First-principles data

Q: What does MS0 give for Si-site As (AsSi) in PtY3Mg3Si2 [P31m] (1-in-12 replacement) (remark: doubtful: it includes the strain energy of another functional's geometry)?
A: The substitution energy is -1.39 eV.